DFT results

Compound & Case & Theory & Remark & Result \\
\hline
uncovered, distorted (100) face of TaN in its cubic phase & Si atom (bonded to 4 F, and to N and Ta of the surface) of intact adsorbed SiF4, surface concentration Γ = 0.65 nm⁻² & PBEsol ΔSCF on r²SCAN+rVV10 geometries & not checked against measurements; the thin slab distorts; the surface is metastable, as it has a lower form; partly dissociated, with a bond stretched by over 18%; the slab is probably too thin, so it may be 0.4 eV off & work-function-corrected Si 2p3/2 binding energy shift vs. Si with 4 bonded F neighbours in SiF4 vapour (Φ of the adsorbate-free surface added) -5.66 eV \\
β-Si3N4(0001) surface with 6.0 NH2 and 6.0 NH groups per nm² & Si atom (in Cl4Si2; bonded to 3 Cl and Si) of the adsorbed product of the step N-Si(SiCl3)Cl2* + H → N-Si(SiCl3)Cl* + HCl (earlier: Si2Cl6 binds at N-H and loses Cl as HCl; SiCl3 = trichlorosilyl), surface concentration Γ = 0.67 nm⁻² & PBEsol ΔSCF on r²SCAN+rVV10 geometries & not checked against measurements; the product may have lower forms & Si 2p3/2 CLS vs. the Si site with 3 Cl and one Si as bonded neighbors in gas-phase Si2Cl6 -2.24 eV \\
adsorbate-free Al(111) & Si atom (in SiH2; bonded to 2 H, and to 2 Al of the surface) of the adsorbed product of the step SiH3* → SiH2* + H* (earlier: SiH4 dissociates at its bond to H), surface concentration Γ = 0.91 nm⁻² & RPBE ΔSCF on r²SCAN+rVV10 geometries & not checked against measurements; the product may have lower forms & work-function-corrected Si 2p3/2 binding energy shift vs. Si with 4 bonded H neighbours in SiH4 vapour (Φ of the adsorbate-free surface added) -4.23 eV \\
fluorinated (001)-oriented m-HfO2 slab with 7.6 bridge-bonded F atoms per nm² & Si atom (in H6NSi2; bonded to 3 H and N; one of 2 alike) of reacted trisilylamine (split into H6NSi2 (on Hf) and SiH3 (on O)), surface concentration Γ = 0.95 nm⁻² & HSE06 ΔSCF on r²SCAN+rVV10 geometries & not checked against measurements; one of several forms of this termination; the surface is metastable, as it has a lower form; other products may be lower & ΔBE(Si 2p3/2) vs. Si bonded to 3 H and N in SiH3(NSi2H6)(g) -0.88 eV \\
α-cristobalite SiO2(101) with 4.9 single silanols per nm² & Si atom (in C4H12NO3Si; bonded to O, N and C, and to O of the surface) of the adsorbed product of the step O-SiMe2(NMe2)* + O3 → O-SiMe(NMe2)(OOOMe)* (earlier: SiMe2(NMe2)2 binds at O-H and loses NMe2 as HNMe2), coverage 0.61 per nm² & PBEsol ΔSCF on r²SCAN+rVV10 geometries & not checked against measurements; the product may have lower forms & Si 2p3/2 core-electron binding energy shift (ΔCEBE) relative to Si attached to 2 N and 2 C in gaseous (Me2N)2SiMe2 1.32 eV \\
adsorbate-free Pt(111) & Si atom (bonded to 3 C and Cl) of intact adsorbed SiMe3Cl, surface concentration Γ = 0.94 nm⁻² & RPBE ΔSCF on r²SCAN+rVV10 geometries & not checked against measurements; at best metastable, as a reacted form is lower & work-function-corrected Si 2p3/2 BE shift (adsorbate-free surface Φ added) relative to Si bonded to 3 C and Cl in gas-phase TMSCl -0.60 eV \\
bare TiN(100) & Si atom (bonded to 4 Br, and to N of the surface) of intact adsorbed SiBr4, coverage 0.86 per nm² & RPBE ΔSCF on r²SCAN+rVV10 geometries & not checked against measurements; partly dissociated, with a bond stretched by over 18%; at best metastable, as a reacted form is lower & work-function-corrected Si 2p3/2 binding energy shift vs. Si with 4 bonded Br neighbours in SiBr4 vapour (Φ of the adsorbate-free surface added) -5.87 eV \\
hydroxylated bixbyite In2O3(111), with 3.4 bridging OH per nm² & Si atom (in C3H9Si; bonded to 3 C, and to O of the surface) of reacted SiMe3Cl (split into C3H9Si (on O) and Cl (on In)), coverage 0.56 per nm² & HSE06 ΔSCF on r²SCAN+rVV10 geometries & not checked against measurements; other products may be lower & Si 2p3/2 core-level shift with respect to Si bound to 3 C and Cl in gaseous trimethylchlorosilane -2.69 eV \\
clean wurtzite ZnO(10-10) & Si atom (in SiH2; bonded to 2 H, and to 2 O of the surface) of the adsorbed product of the step SiH3* → SiH2* + H* (earlier: SiH3(NiPr2) dissociates at its bond to NiPr2), surface concentration Γ = 0.75 nm⁻² & r²SCAN ΔSCF on r²SCAN+rVV10 geometries & not checked against measurements; the product may have lower forms & ΔBE(Si 2p3/2) vs. Si bonded to 3 H and N in SiH3(NiPr2)(g) 0.10 eV; ground-state (initial-state) contribution to the Si 2p3/2 CLS relative to Si bonded to 3 H and N in gas-phase SiH3(NiPr2) 1.38 eV; final-state (screening) contribution to the Si 2p3/2 core-level shift relative to Si bonded to 3 H and N in gaseous SiH3(NiPr2) -1.28 eV \\
dimerized (100) face of Si0.5Ge0.5, each dimer carrying OH on its silicon atom and H on its germanium atom, with the OH groups zigzagging from side to side along the row & Si atom (in SiH3; bonded to 3 H, and to O of the surface) of reacted Si2H6 (split into SiH3 (on Si) and H4OSi (with OH from the slab, with no bond to the surface)), surface concentration Γ = 0.82 nm⁻² & PBEsol ΔSCF on r²SCAN+rVV10 geometries & not checked against measurements; one random arrangement of the alloy; other products may be lower & Si 2p3/2 CLS vs. the Si site with 3 H and one Si as bonded neighbors in gas-phase Si2H6 -0.21 eV \\
Si(100)-2×1 surface saturated with H–Si–Si–NH2 dimers, all oriented the same way within a row & Si atom (bonded to 3 Cl and Si) of intact adsorbed Si2Cl6, surface concentration Γ = 0.85 nm⁻² & r²SCAN ΔSCF on r²SCAN+rVV10 geometries & not checked against measurements & Si 2p3/2 CLS vs. the Si site with 3 Cl and one Si as bonded neighbors in gas-phase Si2Cl6 -2.84 eV; ΔBE_initial-state(Si 2p3/2) vs. Si bonded to 3 Cl and Si in Si2Cl6(g) -1.75 eV; ΔBE_final-state(Si 2p3/2) vs. Si bonded to 3 Cl and Si in Si2Cl6(g) -1.09 eV \\
amorphous Al2O3 with 7.2 OH per nm² & Si atom (in Cl5Si2; bonded to 2 Cl and Si, and to O of the surface) of the adsorbed product of the step O-H* + Si2Cl6 → O-Si(SiCl3)Cl2* + HCl (SiCl3 = trichlorosilyl), coverage 0.90 per nm² & HSE06 ΔSCF on r²SCAN+rVV10 geometries & not checked against measurements; one small patch, and a learned potential made the glass; the surface is metastable, as it has a lower form; the product may have lower forms & Si 2p3/2 CLS vs. the Si site with 3 Cl and one Si as bonded neighbors in gas-phase Si2Cl6 -1.84 eV \\